## shorted MFM stack of RuAl(110)/o-Hf0.5Zr0.5O2(001) (Pca21)/RuAl(110), 8 cation planes thick, ordered alloy, CsCl-type RuAl strained to fit the film, abrupt single-domain model, polarization counted from cubic fluorite, with 1/2 O removed for each outermost cation at its top interface, polarized away from the top interface, at the interface that the polarization points toward
r2SCAN+rVV10 results
remark: not checked against measurements; the film reconstructed here
interfacial separation (outermost film cations to first electrode plane): 2.44 Å
corrugation of the electrode plane nearest the film: 0.47 Å
total Bader charge in the interface-side half of the electrode slab: 0.44 e/nm²
mean Bader charge q_Bader of the film's outermost O: -1.38 e
furthest extent of the film's oxygen beyond its last cation layer towards the electrode: 0.93 Å

## a shorted capacitor of polar (Pca21) Hf0.5Zr0.5O2 (001) between O-ended IrO2(100) electrodes, 8 cation planes thick, ordered alloy, rutile IrO2 strained to fit the film, abrupt single-domain model, polarization counted from cubic fluorite, with 1/2 O added and 1/2 H added for each outermost cation at its top interface, polarized toward the top interface, at the interface that the polarization points away from
r2SCAN+rVV10 results
remark: not checked against measurements; the film reconstructed here
interfacial separation (outermost film cations to first electrode plane): 1.79 Å
corrugation of the electrode plane nearest the film: 0.35 Å
total Bader charge in the interface-side half of the electrode slab: -0.21 e/nm²
mean Bader charge q_Bader of the film's outermost O: -1.04 e
furthest extent of the film's oxygen beyond its last cation layer towards the electrode: 1.61 Å

## a shorted capacitor of wurtzite AlN (0001) on Pt(111) and under Ti-ended TiN(111), 8 cation planes thick, fcc Pt and rock-salt TiN strained to fit the film, abrupt single-domain model, polarized away from the top interface, at the interface that the polarization points toward
r2SCAN+rVV10 results
remark: not checked against measurements
interfacial separation (outermost film cations to first electrode plane): 2.36 Å
corrugation of the electrode plane nearest the film: 0.16 Å
total Bader charge in the interface-side half of the electrode slab: -6.97 e/nm²
mean Bader charge q_Bader of the film's outermost N: -2.36 e
furthest extent of the film's nitrogen beyond its last cation layer towards the electrode: -0.65 Å

## shorted Ir(110)/t-ZrO2(100) (P42/nmc)/Ir(110) capacitor, 8 cation planes thick, clamped to the polar phase's lattice, pseudocubic indices, fourfold axis in the plane along the polar phase's long axis, fcc Ir strained to fit the film, abrupt single-domain model, at the narrower of its two interfaces
r2SCAN+rVV10 results
remark: not checked against measurements; the film reconstructed here
interfacial separation (outermost film cations to first electrode plane): 2.69 Å
corrugation of the electrode plane nearest the film: 0.23 Å
total Bader charge in the interface-side half of the electrode slab: -0.19 e/nm²
mean Bader charge q_Bader of the film's outermost O: -1.17 e
furthest extent of the film's oxygen beyond its last cation layer towards the electrode: 1.06 Å

## short-circuited Ru/wz-AlN/Ru heterostructure with all layers (0001)-oriented, 8 cation planes thick, hcp Ru strained to fit the film, abrupt single-domain model, with 1/3 N removed for each outermost cation at its top interface, polarized toward the top interface, at the interface that the polarization points away from
r2SCAN+rVV10 results
remark: not checked against measurements
interfacial separation (outermost film cations to first electrode plane): 2.63 Å
corrugation of the electrode plane nearest the film: 0.07 Å
total Bader charge in the interface-side half of the electrode slab: 2.58 e/nm²
mean Bader charge q_Bader of the film's outermost N: -2.10 e
furthest extent of the film's nitrogen beyond its last cation layer towards the electrode: 0.53 Å

## shorted capacitor of tetragonal (P42/nmc) Hf0.5Zr0.5O2 (100) between O-ended RuO2(100) electrodes, 8 cation planes thick, ordered alloy, clamped to the polar phase's lattice, pseudocubic indices, fourfold axis in the plane along the polar phase's long axis, rutile RuO2 strained to fit the film, abrupt single-domain model, at the narrower of its two interfaces
r2SCAN+rVV10 results
remark: not checked against measurements; an electrode reconstructed; the film reconstructed here
interfacial separation (outermost film cations to first electrode plane): 1.59 Å
corrugation of the electrode plane nearest the film: 0.78 Å
total Bader charge in the interface-side half of the electrode slab: -1.46 e/nm²
mean Bader charge q_Bader of the film's outermost O: -1.12 e
furthest extent of the film's oxygen beyond its last cation layer towards the electrode: 1.56 Å

## polar Pca2_1 HfO2(001) slab between the (110) faces of two tungsten electrodes shorted together, 8 cation planes thick, bcc W strained to fit the film, abrupt single-domain model, polarization counted from cubic fluorite, with 1/2 H added for each outermost cation at its top interface, polarized toward the top interface, at the interface that the polarization points away from
r2SCAN+rVV10 results
remark: not checked against measurements
interfacial separation (outermost film cations to first electrode plane): 2.79 Å
corrugation of the electrode plane nearest the film: 0.25 Å
total Bader charge in the interface-side half of the electrode slab: 3.17 e/nm²
mean Bader charge q_Bader of the film's outermost O: -1.25 e
furthest extent of the film's oxygen beyond its last cation layer towards the electrode: 1.48 Å

## a shorted capacitor of polar (Pca21) Hf0.5Zr0.5O2 (001) between W(110) electrodes, 8 cation planes thick, ordered alloy, bcc W strained to fit the film, abrupt single-domain model, polarization counted from cubic fluorite, with Mo in place of all the outermost cations and 1 O added for each outermost cation at its top interface, polarized away from the top interface, at the interface that the polarization points away from
r2SCAN+rVV10 results
remark: not checked against measurements; the film reconstructed here
interfacial separation (outermost film cations to first electrode plane): 2.90 Å
corrugation of the electrode plane nearest the film: 0.29 Å
total Bader charge in the interface-side half of the electrode slab: 9.18 e/nm²
mean Bader charge q_Bader of the film's outermost O: -1.07 e
furthest extent of the film's oxygen beyond its last cation layer towards the electrode: 1.76 Å